First-principles data

- MnBaLiO3 (Cmcm): r²SCAN + SOC Mn orbital moment for magnetization along the a axis -0.001 μ_B
- Pt4Sc5Si6 (Immm): DFT-r2SCAN V_zz at the Pt nucleus 18.4 ×10²¹ V/m², electric field gradient asymmetry η at the platinum nucleus 0.62
- NiRh6Ir (C2/m): DFT-r2SCAN unsigned quadrupole coupling constant (QCC) of Ir 37.6 MHz, highest Ir NQR frequency 21.4 MHz
- V8Ti5 (R-3m): r²SCAN + SOC MCA constant 0.0079 MJ/m³, magnetic anisotropy energy (MAE) 0.0048 meV per magnetic atom, magnetic anisotropy field H_K 0.090 T, magnetic hardness parameter 0.45, upper bound on (BH)_max 9 kJ/m³
- SnxRh1−xS (x = 0.938) (Pnma), random substitutional alloy: r²SCAN+rVV10 (remark: The cell didn't keep the structure that is given, since its layers have bonded to each other (one Rh-S contact between them has closed from 3.23 to 2.38 Å), so its values are those of a distorted form) atomic volume 24 Å^3/atom
- BaAu2S4O16 (C2/m), T = 600 K: DFT-r2SCAN percentage contribution of four-phonon processes to the scattering of heat-carrying phonons 18, Wigner coherence term as a percentage of total κ_L 24
- manganese tetraphosphide (MnP4) (Cc), Se_P defect, Wyck. 4a, frac. coords. 0.2 0.25 0.44, most defect-favoring growth limit: r²SCAN with HSE06 band edges (remark: further charges may be stable) defect formation energy at the valence band maximum (q = -1) 2.79 eV
- K6I2Br3 (C2/m): r²SCAN+rVV10 net magnetic moment μ 0.0 μB/atom
- calcium magnesium nitride (CaMg2N2) (P-3m1), O_N defect, at the allowed chemical potentials that minimize its formation energy: r²SCAN with HSE06 band edges formation energy (E_F = E_g/2) 0.53 eV
- PdGeS3 (C2/m), interstitial Ge: r²SCAN+rVV10 with HSE06 band edges (remark: further charges may be stable) zero-phonon transition energy for electron capture by the q = +1 defect 1.16 eV, d_FC (electron capture, initial charge state +1) 0.22 eV, average phonon energy for electron capture in charge state +1 24 meV, luminescence peak if a centre of charge +1 captures an electron radiatively 0.94 eV, emission linewidth at room temperature for electron capture by the +1 charge state 0.26 eV
- AlGaCoFe (Pmmm): r²SCAN + SOC orbital moment μ_L of Ga for spins parallel to the c axis -0.003 μ_B
- MgCuYTe3 (P21/m): r²SCAN + SOC (remark: The undoped crystal's own electrons and holes change the coefficient by 10 μV/K or more up to 10¹⁸ per cm³ at 600 K and up to 10¹⁹ at 900 K, and the second set's often at heavier doping and lower temperature too. Those values hang on the gap, and on giving electrons and holes the same relaxation time. r2SCAN usually makes a gap too narrow. HSE06 gives these bands a gap of 0.88 eV) zero-doping Seebeck coefficient at 900 K in the third most conductive principal direction -8 μV K⁻¹
- Zn3P2S8 (P-4n2), n-type carriers: r²SCAN + SOC absolute Seebeck coefficient S(T = 300 K) at doping level N = 1e+21 cm⁻³ -33 μV K⁻¹
- ZnIr2Sr (R-3m), 193Ir Mössbauer spectrum: DFT-r2SCAN quadrupole splitting ΔE_Q of Ir 1.93 mm/s, V_zz at the Ir nucleus 12.5 ×10²¹ V/m², electric field gradient asymmetry η at the iridium nucleus 0.00
- Ni6As (P4/mmm): r²SCAN + SOC MCA constant -0.20 MJ/m³, magnetic anisotropy energy (MAE) -0.052 meV per magnetic atom
- Al3Au2Ca2 (C2/m), 197Au Mössbauer spectrum: DFT-r2SCAN quadrupole splitting ΔE_Q of Au -1.18 mm/s, V_zz at the Au nucleus -10.9 ×10²¹ V/m², electric field gradient asymmetry η at the gold nucleus 0.33